GaNbZr (101̄2) surface (P6₃/mmc) | r²SCAN | γ_surf: 2.09 J m⁻²
LaCuNb2O7 (I-4m2), (001) surface | r²SCAN | γ_surf: 0.32 J m⁻²